DFT results

A surface C atom (bonded to 3 H, and to O of the adsorbate; 1.3 Å below the adsorbate-free surface's top heavy atom) beside reacted RuO4 (turned into CH3O4Ru (with CH3 from the slab, on Si)) on TMS-functionalized α-cristobalite SiO2(101) with 2.4 O-TMS and 2.4 OH per nm² (adsorbate coverage of 0.61 per nm²) was studied in PBEsol ΔSCF on r²SCAN+rVV10 geometries (remark: its lab check passed, but had no case like this; one of several forms of this termination; other products may be lower), where its C 1s binding energy (referenced to the vacuum level of the adsorbate-free surface, calibrated to one measured line) equals 291.09 eV.